DFT results

Q: What does PW91 give for a (11-20)-oriented surface of GaAlP2 in R3m (11.6 Å thick layer)?
A: The ionization potential is 5.58 eV.

Task: estimate the PBEsol result for KAlF4 in P4/mbm.
Answer: total (electronic + ionic) dielectric constant 8.8

Q: What does PBEsol give for a (0001)-oriented surface of α-quartz GeO2 (17.1 Å thick layer) (remark: doubtful)?
A: The mean nearest-neighbour distance is 1.764 Å and the shortest interatomic distance is 1.754 Å.

Task: estimate the r²SCAN result for a neutral Ge vacancy (V_Ge) in Pt3PdGeSi3 in Pm (32-atom simulation cell).
Answer: N(E) within ~0.4 eV of EF 0.226 states/eV per atom